Simulation summary

NiAs-type titanium monoselenide (#194) | DFT-PBEsol | density of states within about 0.2 eV of the Fermi level: 0.559 states/eV per atom | mean Fermi velocity: 2.486 10⁵ m/s
hexagonal intermetallic TaW₂ (#194) | DFT-r2SCAN | formation energy: 0.1 eV per atom
tetragonal CuAl₂PSe₂ (#119) | PET-MAD-S 1.6+D3(BJ) (machine-learned potential) | lowest optical phonon at the zone centre (negative if imaginary): 68.51 cm⁻¹
tetragonal intermetallic GdSn₃ (#123), uniaxial [110] strain of -1% | MS0 | density of states within about 0.4 eV of the Fermi level: 0.503 states/eV per atom | largest spin moment on one atom: 6.920 μB
orthorhombic intermetallic MnFePtNi₅ (#38), uniaxial [100] strain of +1% | DFT-PBEsol | longest distance from Pt to its first shell of neighbours: 2.589 Å | mean transverse strain: -0.348 %
hcp Co (P63/mmc) | DFT-r2SCAN | bulk modulus: 220 GPa; vs observed: bulk modulus 191.4 GPa (300 K)
monoclinic tin copper sulfide Sn₂Cu₅S₇ (#5), (100) biaxial strain, ε_∥ = +2.4%, ε_⊥ = 0 | CHGNet 0.3.0 (machine-learned potential) | energy relative to the unstrained cell: 8.824 meV/atom | mean in-plane stress, positive in tension: 2.788 GPa
Pd4Ag5 (Immm) | DFT-PBEsol | volume: 16 Å³ per atom
cubic niobium manganese telluride NbMn₃Te₄ (#215) | DFT-r2SCAN | density of states within about 0.2 eV of the Fermi level: 0.628 states/eV per atom | spin polarisation near the Fermi level: -100 % | largest spin moment on one atom: 4.146 μB
monoclinic Sr₂Ag₂ZrSe₄S (#8) | MS0 | calculated band gap: 0.4 eV
tetragonal intermetallic ZrPd₈ (#139) | PET-OMat-S (machine-learned potential) | elastic constant C44: 80.08 GPa | Poisson's ratio (Hill average): 0.346 | longitudinal speed of sound in a polycrystal: 4.612 km/s | transverse speed of sound in a polycrystal: 2.236 km/s | elastic Debye temperature: 298.2 K
tetragonal intermetallic CrPd₂Ni (#119) | DFT-PBEsol | volume: 13 Å³ per atom
orthorhombic osmium oxide Os₄O₅ (#63) | DFT-r2SCAN | formation energy: -0.2 eV per atom
orthorhombic intermetallic Y₄PtAl₃ (#25), -3% (010) biaxial strain | DFT-r2SCAN | lattice constant a: 3.773 Å | lattice constant b: 4.512 Å | lattice constant c: 10.95 Å | density: 5.625 g/cm³ | mean distance to the nearest neighbour: 2.848 Å | shortest distance from Al to its first shell of neighbours: 2.722 Å
trigonal intermetallic NiPdAu₂In (#156) | DFT-PBEsol | density of states within about 0.4 eV of the Fermi level: 0.710 states/eV per atom
cubic Te (tellurium) (#221), under 1.5 GPa pressure | DFT-PBEsol | density of states within about 0.2 eV of the Fermi level: 0.528 states/eV per atom | mean Fermi velocity: 16.56 10⁵ m/s